At the transition-state theory on r2SCAN+rVV10 level, the reaction O-AlMe(OiPr)* + H2O → O-AlMe(OH)* + iPrOH (co-reactant's ligand exchange; following O-H* + AlMe2(OiPr) → O-AlMe(OiPr)* + CH4; the grafted Al is bonded to one O and one OH of the surface) on α-cristobalite SiO₂(101) at a hydroxyl coverage of 4.9 nm⁻² (one OH per silanol Si) (cell area 1.63 nm²) (remark: this method missed its lab check on barriers; the products lie above the transition state) shows a common logarithm of the rate coefficient in s⁻¹ for reaction from the adsorbed state at T = 100 °C of 9.9, a common logarithm of the rate coefficient in s⁻¹ for reaction from the adsorbed state at T = 200 °C of 10.3, a common logarithm of the rate coefficient in s⁻¹ for reaction from the adsorbed state at T = 300 °C of 10.5 and a common logarithm of the rate coefficient in s⁻¹ for reaction from the adsorbed state at T = 400 °C of 10.7. At the transition-state theory on HSE06-D3(BJ)//r2SCAN+rVV10 level, the reaction O-H* + Sn(OMe)4 → O-Sn(OMe)3* + MeOH (first ligand exchange) on hydroxylated α-Al₂O₃(0001) with 15.3 bridging OH per nm² (cell area 1.37 nm²) (remark: r2SCAN+rVV10 missed its lab check on barriers; the products lie above the transition state) shows a common logarithm of the rate coefficient in s⁻¹ for reaction from the adsorbed state at T = 100 °C of 9.6, a common logarithm of the rate coefficient in s⁻¹ for reaction from the adsorbed state at T = 200 °C of 10.3, a common logarithm of the rate coefficient in s⁻¹ for reaction from the adsorbed state at T = 300 °C of 10.8 and a common logarithm of the rate coefficient in s⁻¹ for reaction from the adsorbed state at T = 400 °C of 11.1. According to transition-state theory on HSE06-D3(BJ)//r2SCAN+rVV10, the reaction Al(CH3)3(g) → Al(CH3)2* + CH3* (dissociative adsorption; Al(CH3)2 goes to the Ga atom and CH3 to the As atom) at two top atoms that face each other across a trough (bare Ga and bare As) on adsorbate-free GaAs(110) (1.35 nm² supercell) (remark: r2SCAN+rVV10 missed its lab check on barriers) has a log10 of the rate coefficient in s⁻¹ for crossing the barrier out of the adsorbed state at 400 °C of -4.6, a log10 of the rate coefficient in s⁻¹ for crossing the barrier out of the adsorbed state at 550 °C of -1.3 and a log10 of the rate coefficient in s⁻¹ for crossing the barrier out of the adsorbed state at 700 °C of 1.0. According to transition-state theory on rev-vdW-DF2//r2SCAN+rVV10, the reaction O-H* + Sn(OMe)4 → O-Sn(OMe)3* + MeOH (first ligand exchange) on hydroxylated rutile SnO₂(110) with 4.7 terminal OH and 4.7 bridging OH per nm² (1.29 nm² supercell) (remark: r2SCAN+rVV10 missed its lab check on barriers; a barrierless path may exist; a lower path may exist; other bonds change too; sensitive to the slab's thickness; the products lie above the transition state) has a log10 of the rate coefficient in s⁻¹ for crossing the barrier out of the adsorbed state at 100 °C of 6.8, a log10 of the rate coefficient in s⁻¹ for crossing the barrier out of the adsorbed state at 200 °C of 8.1, a log10 of the rate coefficient in s⁻¹ for crossing the barrier out of the adsorbed state at 300 °C of 8.9 and a log10 of the rate coefficient in s⁻¹ for crossing the barrier out of the adsorbed state at 400 °C of 9.5. At the transition-state theory on HSE06-D3(BJ)//r2SCAN+rVV10 with a ωB97M-V cluster correction level, the etch step (*N)Si(OH)3 + H2O(g) + H2O(g) → *NH + H2O(g) + Si(OH)4(g) (H2O breaking the last Si-N back bond, with a second H2O as the proton's relay; once the site has reacted with 2 H2O; the site also has a dative bond to *NH2) on β-Si₃N₄(101̄0) surface with 4.5 NH₂ groups and 4.5 NH groups per nm² (cell area 1.32 nm²) (remark: r2SCAN+rVV10 missed its lab check on barriers; a barrierless path may exist; a higher saddle may lie on the way; a lower path may exist) shows a common logarithm of the rate coefficient in s⁻¹ for crossing the barrier from the adsorbed state at 25 °C of -8.5, a common logarithm of the rate coefficient in s⁻¹ for crossing the barrier from the adsorbed state at 250 °C of 0.5 and a common logarithm of the rate coefficient in s⁻¹ for crossing the barrier from the adsorbed state at 600 °C of 5.2. At the transition-state theory on r2SCAN+rVV10 level, the reaction O-GaEt2* + N2O → O-GaEt(OEt)* + N2 (oxidant's insertion; following O-H* + GaEt3 → O-GaEt2* + C2H6; the grafted Ga is bonded to one O and one OH of the surface) on hydroxylated β-Ga2O3(010), with 5.8 terminal OH and 5.8 bridging OH per nm² (1.37 nm² cell) (remark: not checked against measurements) shows a log10 of the rate coefficient in s⁻¹ for crossing the barrier out of the adsorbed state at 300 °C of -4.7 and a log10 of the rate coefficient in s⁻¹ for crossing the barrier out of the adsorbed state at 400 °C of -2.1. According to transition-state theory on rev-vdW-DF2//r2SCAN+rVV10, the reaction InMe3 → InMe2* + Me* (dissociative adsorption) on bare TiN(100) (1.16 nm² cell) (remark: r2SCAN+rVV10 missed its lab check on barriers; a structure isn't fully relaxed) has a log10 of the rate coefficient in s⁻¹ for crossing the barrier out of the adsorbed state at 100 °C of 4.3, a log10 of the rate coefficient in s⁻¹ for crossing the barrier out of the adsorbed state at 200 °C of 6.1, a log10 of the rate coefficient in s⁻¹ for crossing the barrier out of the adsorbed state at 300 °C of 7.2 and a log10 of the rate coefficient in s⁻¹ for crossing the barrier out of the adsorbed state at 400 °C of 8.0. At the transition-state theory on RPBE//r2SCAN+rVV10 level, the reaction SiH2Cl* + H* → SiH2* + HCl(g) (elimination from an adsorbed fragment; the group's Cl leaves with the other site's H) at two bonded surface atoms (Si-SiH2Cl and C-H) on (112̄0)-oriented 4H-SiC with an otherwise H-saturated surface (cell area 1.07 nm²) (remark: not checked against measurements; the reference surface relaxed to a lower form) shows a log10 of the barrier-crossing rate constant (k in s⁻¹) at 1100 °C of 0.6, a log10 of the barrier-crossing rate constant (k in s⁻¹) at 1350 °C of 2.6 and a log10 of the barrier-crossing rate constant (k in s⁻¹) at 1600 °C of 4.0. According to transition-state theory on RPBE//r2SCAN+rVV10, the reaction CH3* + H* → CH4(g) (recombinative desorption) at a threefold atom at the trench's edge and the dimer atom that it bears (In-CH3 and As-H) on otherwise clean InAs(001)-β2(2×4) (2.96 nm² cell) (remark: r2SCAN+rVV10 missed its lab check on barriers; a higher saddle may lie on the way) has a log10(k/s⁻¹) at 400 °C of 1.9, a log10(k/s⁻¹) at 550 °C of 3.9 and a log10(k/s⁻¹) at 700 °C of 5.4. According to transition-state theory on r2SCAN+rVV10, the reaction C(CH3)3* → H* + CH2C(CH3)2(g) (β-hydride elimination; the group's β H atom goes to a surface Sb atom that is bonded to its site) at two bonded surface atoms (Ga-C(CH3)3 and bare Sb) on GaSb (110) surface, otherwise clean (1.58 nm² supercell) (remark: not checked against measurements; a lower path may exist) has a log10 of the rate coefficient in s⁻¹ for crossing the barrier from the path's starting point at 400 °C of 0.5, a log10 of the rate coefficient in s⁻¹ for crossing the barrier from the path's starting point at 550 °C of 2.9 and a log10 of the rate coefficient in s⁻¹ for crossing the barrier from the path's starting point at 700 °C of 4.5. According to transition-state theory on rev-vdW-DF2//r2SCAN+rVV10, the reaction ZnEt* → Zn* + Et* (further dissociation; following ZnEt2 → ZnEt* + Et*; the grafted Zn is bonded to three Al of the surface) on bare Al(111) surface (1.10 nm² supercell) (remark: not checked against measurements) has a log10(k/s⁻¹) at 100 °C of 4.4, a log10(k/s⁻¹) at 200 °C of 6.1, a log10(k/s⁻¹) at 300 °C of 7.2 and a log10(k/s⁻¹) at 400 °C of 7.9. According to transition-state theory on r2SCAN+rVV10, the reaction AsH2C(CH3)3(g) → AsHC(CH3)3* + H* (dissociative adsorption) at the two atoms of one dimer (bare Ge and bare Ge) on otherwise Cl-covered Ge(001)-2×1 (2.56 nm² cell) (remark: this method missed its lab check on barriers) has a log10 of the rate coefficient in s⁻¹ for crossing the barrier out of the adsorbed state at 300 °C of 5.1, a log10 of the rate coefficient in s⁻¹ for crossing the barrier out of the adsorbed state at 400 °C of 6.3 and a log10 of the rate coefficient in s⁻¹ for crossing the barrier out of the adsorbed state at 500 °C of 7.1. At the transition-state theory on r2SCAN+rVV10 level, the reaction N-Ta(NMe2)4* + N → N-Ta(NMe2)3(NMeCH2)* + NH (hydrogen abstraction by a radical; following N-H* + Ta(NMe2)5 → N-Ta(NMe2)4* + HNMe2; the grafted Ta is bonded to one N of the surface) on θ-TaN(0001), with a full layer of NH in the places of the next N (0.89 nm² cell) (remark: not checked against measurements) shows a log10 of the rate coefficient in s⁻¹ for crossing the barrier out of the adsorbed state at 100 °C of 7.1, a log10 of the rate coefficient in s⁻¹ for crossing the barrier out of the adsorbed state at 200 °C of 8.3, a log10 of the rate coefficient in s⁻¹ for crossing the barrier out of the adsorbed state at 300 °C of 9.1 and a log10 of the rate coefficient in s⁻¹ for crossing the barrier out of the adsorbed state at 400 °C of 9.7. At the transition-state theory on HSE06-D3(BJ)//r2SCAN+rVV10 level, the ligand transfer F* + AlCl(CH3)2 → CH3* + AlFCl(CH3), which hands CH3 to the added Ga atom (originally bonded to 6 F) on GaF₃(011̄2) with one added GaF₃ unit (2.01 nm² supercell) (remark: r2SCAN+rVV10 missed its lab check on barriers; a higher saddle may lie on the way; a lower path may exist; the barrier may be largely the molecule's release from another site) shows a log10 of the unimolecular rate constant in s⁻¹ at 150 °C, adsorbed state to transition state of -7.7, a log10 of the unimolecular rate constant in s⁻¹ at 250 °C, adsorbed state to transition state of -3.9 and a log10 of the unimolecular rate constant in s⁻¹ at 350 °C, adsorbed state to transition state of -1.2. According to transition-state theory on ωB97M-V//r2SCAN+rVV10, the reaction O-H* + FeCp2 → O-Fe(C5H5)* + CpH (first ligand exchange) on hydroxylated monoclinic HfO2(-111), with 2.3 terminal OH and 2.3 bridging OH per nm² (1.31 nm² cell) (remark: r2SCAN+rVV10 missed its lab check on barriers; a spin crossing wasn't calculated; its electronic state is in doubt; the path was followed in a higher electronic state) has a log10 of the rate coefficient in s⁻¹ for crossing the barrier out of the adsorbed state at 100 °C of -12.0, a log10 of the rate coefficient in s⁻¹ for crossing the barrier out of the adsorbed state at 200 °C of -6.6, a log10 of the rate coefficient in s⁻¹ for crossing the barrier out of the adsorbed state at 300 °C of -3.1 and a log10 of the rate coefficient in s⁻¹ for crossing the barrier out of the adsorbed state at 400 °C of -0.6. At the transition-state theory on rev-vdW-DF2//r2SCAN+rVV10 level, the etch step (*GeH)(*Si)2Si(OH) + HF(g) + H2O(g) → (*GeH)(*Si)SiF(OH) + *SiH + H2O(g) (HF breaking the Si-Si back bond, with H2O as the proton's relay) on Si0.5Ge0.5(100), with OH on each dimer's Si and H on its Ge, on alternate sides of the row (at the Si that starts bonded to O at 1.66, Si at 2.35, Si at 2.36 and Ge at 2.47 Å, whose 2.35 Å bond breaks, 1.22 nm² cell) (remark: r2SCAN+rVV10 missed its lab check on barriers; one random arrangement of the alloy; other bonds change too) shows a common logarithm of the rate coefficient in s⁻¹ for crossing the barrier from the adsorbed state at 25 °C of -10.0, a common logarithm of the rate coefficient in s⁻¹ for crossing the barrier from the adsorbed state at 250 °C of 0.0 and a common logarithm of the rate coefficient in s⁻¹ for crossing the barrier from the adsorbed state at 600 °C of 5.4. According to transition-state theory on HSE06-D3(BJ)//r2SCAN+rVV10, the reaction Si3H8(g) + H* → Si2H5* + SiH4(g) (exchange with a surface group; the molecule's Si atom gives one of its own H atoms to the leaving group, and takes the surface's) at a surface Si atom on H/Si(111) (cell area 1.15 nm²) (remark: not checked against measurements) has a common logarithm of the rate coefficient in s⁻¹ for reaction from the adsorbed state at T = 800 °C of 4.4 and a common logarithm of the rate coefficient in s⁻¹ for reaction from the adsorbed state at T = 1000 °C of 5.6. At the transition-state theory on rev-vdW-DF2//r2SCAN+rVV10 level, the reaction CH3* + H* → CH4(g) (recombinative desorption) at two bonded surface atoms (Ga-CH3 and N-H) on otherwise clean GaAs(110) (1.35 nm² cell) (remark: r2SCAN+rVV10 missed its lab check on barriers) shows a log10(k/s⁻¹) at 400 °C of -0.7, a log10(k/s⁻¹) at 550 °C of 1.9 and a log10(k/s⁻¹) at 700 °C of 3.7. According to transition-state theory on r2SCAN+rVV10, the etch step Cl2(g) → Cl (on 1 In and 1 P) + Cl (on 1 In), with the surface's In-P parted (Cl2 breaking its Cl-Cl bond) on bare InP(110) (1.47 nm² cell) (remark: not checked against measurements) has a log10 of the unimolecular rate constant in s⁻¹ at 25 °C, adsorbed state to transition state of 11.5, a log10 of the unimolecular rate constant in s⁻¹ at 250 °C, adsorbed state to transition state of 11.9 and a log10 of the unimolecular rate constant in s⁻¹ at 600 °C, adsorbed state to transition state of 12.2. At the transition-state theory on rev-vdW-DF2//r2SCAN+rVV10 level, the reaction OH* + N2H4 → NHNH2* + H2O (surface group's replacement) on hydroxylated hexagonal-phase La₂O₃ (0001) (OH coverage = 10.0 nm⁻²) (1.20 nm² supercell) (remark: not checked against measurements; the barrier may be largely the molecule's release from another site; the products lie above the transition state; the saddle may be that of another motion) shows a log10 of the rate coefficient in s⁻¹ for crossing the barrier out of the adsorbed state at 300 °C of 3.4 and a log10 of the rate coefficient in s⁻¹ for crossing the barrier out of the adsorbed state at 400 °C of 4.7. At the transition-state theory on r2SCAN+rVV10 level, the reaction O-Zr(C5H5)(NMe2)2* + H2O → O-Zr(C5H5)(NMe2)(OH)* + HNMe2 (co-reactant's ligand exchange; following O-H* + ZrCp(NMe2)3 → O-Zr(C5H5)(NMe2)2* + HNMe2; the grafted Zr is bonded to two O and one OH of the surface) on hydroxylated monoclinic ZrO₂ (001) with a bridging OH density of 7.5 nm⁻² (cell area 1.07 nm²) (remark: this method missed its lab check on barriers; a higher saddle may lie on the way; the barrier may be largely the molecule's release from another site) shows a common logarithm of the rate coefficient in s⁻¹ for reaction from the adsorbed state at T = 400 °C of 6.6.